DFT results

| Compound | Case | Functional | Remark | Vacancy migration energy by exchange with an adjacent Zr atom [eV] |
|---|---|---|---|---|
| Zr-site vacancy in a-Zr$_{41}$Si$_{11}$N$_{48}$ | mean over sites | RPBE on r²SCAN geometries | not checked against measurements; a learned potential made the glass; sites were chosen for an easy hop of the host's atom | 1.83 |